Calculated properties

## otherwise hydrogen-saturated 2×1 silicon (001) surface, band of the antisymmetric Ge-H stretch of GeH3 bonded to Ge (2 modes per cell) at the reacting site after the step Ge2H6(g) → Ge2H5* + H* (at the two atoms of one dimer (bare Si and bare Si)), in-plane cell area of 2.4 nm²
r2SCAN+rVV10 results
remark: the product may have lower forms
mean length of the stretching bonds: 1.528 Å
Cartesian force constant between the bond's two atoms (along the bond): 15.8 eV/Å²